Simulation summary

formula  space group  case  theory  length of lattice vector a [angstrom]  unit-cell parameter c [angstrom]  calculated density [g/cm³]  average nearest-neighbor distance [angstrom]  shortest K–X distance (X in the first shell) [angstrom]  maximum first-shell bond length around potassium [angstrom]  measured
alpha-K2CO3  P63/mmc  -1.5% uniaxial deformation along [0001]  PBE  5.806  7.028  2.237  1.807  2.698  2.927  unstrained K2CO3 (P21/c): density 2.4 g/cm³; unstrained K2CO3 (α, P63/mmc): a = 5.66 Å (773 K)